Simulation summary

1. the aqueous cleavage of the Ga-P bond of Ga(OH)2(H2O)-PH2 (a cluster model of GaP) by HF, 2 further explicit waters, etchant at 1 mol/L, a path on which the metal first binds the new group: ωB97M-V/SMD//B3LYP-D4 (remark: this method missed its lab check; in ωB97M-V/SMD it lies below a neighboring minimum, so is no barrier from that side; includes the metal's uptake of water; the metal may hold too few waters) relative Gibbs energy of TS3 (Ga-P scission, 25 °C, separated reactants = 0) -15.6 kJ/mol